DFT results

Sr4PbSe5 (I4/m) by r2SCAN+rVV10 → formation energy from the elements -2.05 eV/atom
Fe11Si5 (Pm-3m), Sb substituting for Si (site 2 of 3), 20% Sb by DFT-HSE06 → mean density of states in a window of roughly ±0.4 eV centred on E_F 0.401 states/eV per atom, spin polarisation of the electronic states near the Fermi level -46.52 %, M_tot per cell 28.2 μ_B, largest local spin magnetic moment μ_spin 3.101 μ_B
NiBi2 (Pa-3) by MACE-MPA-0 (machine-learned potential) → formation energy from the elements 0.02 eV/atom
Ca6ZrSe8 (Fm-3m), neutral hydrogen interstitial defect, 30-atom cell by DFT-r2SCAN → maximum host-atom displacement Δr_max 0.455 angstrom
Mg3Zn8Ga (Cm), neutral vacancy on the magnesium sublattice (next to 4 Mg and 12 Zn), 36-atom cell, from the pure elements by DFT-PBEsol → E_form 1.05 eV
BaNiSi (P4/nmm), (100) surface, 6.0 Å film by DFT-HSE06 → calculated band gap E_g 0.00 eV
HfZr2Fe6Al3 (Immm) by DFT-PBEsol → bulk modulus B 181 GPa
VCo3Ga2 (P4/mmm) by DFT-PBEsol → lowest zone-center optical phonon frequency (negative if imaginary) 115.7 cm^-1